When MgScTe2 (Pmma, No. 51) is calculated with r2SCAN, the modulus of elasticity in shear is 29 GPa and the elastic modulus (E) is 74 GPa.
When Nb6InAl (Pm-3, No. 200) is calculated with r2SCAN, the modulus of elasticity in shear is 37 GPa and the elastic modulus (E) is 104 GPa.
When CuCdMnPtO6 (Pmmm) is calculated with r²SCAN+rVV10, the modulus of elasticity in shear is 70 GPa and the elastic modulus (E) is 189 GPa.
We ran r2SCAN on Co3Ge2Si (P-6, No. 174) and found that its modulus of elasticity in shear is 109 GPa and its elastic modulus (E) is 273 GPa.
When HfSiAs (P4/nmm) is calculated with r2SCAN, the modulus of elasticity in shear is 87 GPa and the elastic modulus (E) is 213 GPa.
We ran r2SCAN on MoRe2N (P-6m2) and found that its modulus of elasticity in shear is 187 GPa and its elastic modulus (E) is 481 GPa.
We ran r2SCAN on V2Au3N (P-3m1) and found that its modulus of elasticity in shear is 54 GPa and its elastic modulus (E) is 145 GPa.
When MgSi(BO3)2 (R-3, No. 148) is calculated with r2SCAN, the modulus of elasticity in shear is 119 GPa and the elastic modulus (E) is 293 GPa.
When Nb9PS8 (P-6m2, No. 187) is calculated with r2SCAN, the modulus of elasticity in shear is 109 GPa and the elastic modulus (E) is 275 GPa.
We ran r2SCAN on Sn13O24 (P42/m, No. 84) and found that its modulus of elasticity in shear is 77 GPa and its elastic modulus (E) is 199 GPa.
We ran r2SCAN on SrCoN (Cmcm, No. 63) and found that its modulus of elasticity in shear is 32 GPa and its elastic modulus (E) is 82 GPa.
When TaFeCo4 (P3m1) is calculated with r2SCAN, the modulus of elasticity in shear is 79 GPa and the elastic modulus (E) is 210 GPa.
We ran r2SCAN on CoRu3Sb9Te3 (R3, No. 146) and found that its modulus of elasticity in shear is 65 GPa and its elastic modulus (E) is 159 GPa.
We ran r²SCAN+rVV10 on SrPb2O (I4/mmm, No. 139) and found that its modulus of elasticity in shear is 24 GPa and its elastic modulus (E) is 63 GPa.
We ran r2SCAN on Cr2SiO5 (I41/amd, No. 141) and found that its modulus of elasticity in shear is 114 GPa and its elastic modulus (E) is 289 GPa.
When Tl2SiTe4 (P21/c, No. 14) is calculated with r²SCAN+rVV10, the modulus of elasticity in shear is 9 GPa and the elastic modulus (E) is 23 GPa.
When TbRh3B2 (P6/mmm, No. 191) is calculated with r²SCAN+rVV10, the modulus of elasticity in shear is 117 GPa and the elastic modulus (E) is 302 GPa.
We ran r2SCAN on Zn2Sb3As (P21/c, No. 14) and found that its modulus of elasticity in shear is 26 GPa and its elastic modulus (E) is 67 GPa.
We ran r2SCAN on Ti2ReC3 (P63/mmc, No. 194) and found that its modulus of elasticity in shear is 194 GPa and its elastic modulus (E) is 480 GPa.
We ran r2SCAN on Pt5Si3 (Fmmm, No. 69) and found that its modulus of elasticity in shear is 64 GPa and its elastic modulus (E) is 173 GPa.
We ran r2SCAN on NaGeTe2 (P2/m, No. 10) and found that its modulus of elasticity in shear is 11 GPa and its elastic modulus (E) is 26 GPa.
When RbInSb4 (C2) is calculated with r²SCAN+rVV10, the modulus of elasticity in shear is 11 GPa and the elastic modulus (E) is 26 GPa.
When WIr2 (Cmcm, No. 63) is calculated with r2SCAN, the modulus of elasticity in shear is 206 GPa and the elastic modulus (E) is 522 GPa.
When Cs4K2Ti2O7 (P21/c, No. 14) is calculated with r2SCAN, the modulus of elasticity in shear is 15 GPa and the elastic modulus (E) is 40 GPa.